Simulation summary

Compound	Symmetry	Theory	Result
copper cobalt oxide Cu2CoO4	#2	r2SCANh	site magnetic moment (max.) 0.67 μ_B; net magnetization 0.00 T; energy of the lowest non-ferromagnetic order relative to the ferromagnetic state -10 meV per magnetic atom
lithium molybdenum technetium oxide Li2MoTcO6	#146	r2SCAN+U	site magnetic moment (max.) 1.44 μ_B; net magnetization 0.00 T; energy of the lowest non-ferromagnetic order relative to the ferromagnetic state -75 meV per magnetic atom
LiLa4CoO8	Cmmm	r2SCAN+U	site magnetic moment (max.) 1.70 μ_B; net magnetization 0.00 T; energy of the lowest non-ferromagnetic order relative to the ferromagnetic state -6 meV per magnetic atom
Fe3CoB8	Pm	r²SCAN	site magnetic moment (max.) 0.61 μ_B; net magnetization 0.14 T; unsigned degree of spin polarisation at EF 93 %; energy of the lowest non-ferromagnetic order relative to the ferromagnetic state 13 meV per magnetic atom